DFT results

r²SCAN+U predicts that the (100) facet of B1 manganous oxide has a surface energy σ of 0.80 J/m². DFT-r2SCAN gives the (20-1) facet of dithallium tritelluride (C2/c, monoclinic) a surface energy σ of 0.22 J/m². r²SCAN+rVV10 gives the (01-12) facet of SnTlTe2 (P-3m1, trigonal) a surface energy σ of 0.41 J/m². DFT-r2SCAN gives the (10-11) facet of AlMo2Ge3 (P3_212, trigonal) a surface energy σ of 1.94 J/m². DFT-r2SCAN gives the (11-22) facet of Pt8LaSrB2 (P6/mmm, hexagonal) a surface energy σ of 1.58 J/m². DFT-r2SCAN gives the (11-1) facet of Bi6Y17SbO36 (P1, triclinic) a surface energy σ of 0.95 J/m². DFT-r2SCAN gives the (121) surface of PbPt7(SO4)8 (P-1) (remark: may be polar) a surface energy σ of 0.58 J/m². DFT-r2SCAN gives the (10-13) surface of C36 ZrFe2 (P63/mmc) a surface energy σ of 2.50 J/m². DFT-r2SCAN predicts that the (110) facet of Al2BiS4 (P4/nnc, tetragonal) has a surface energy σ of 0.35 J/m². r²SCAN+rVV10 gives the (11-23) facet of gallium sesquiselenide (R-3m, rhombohedral) (remark: perhaps lowered by a distortion) a surface energy σ of 0.23 J/m². DFT-r2SCAN predicts that the (110) facet of L12-ordered PtFe3 has a surface energy σ of 2.15 J/m². DFT-r2SCAN predicts that the (331) facet of SnW31 (Fm-3m, cubic) has a surface energy σ of 3.55 J/m².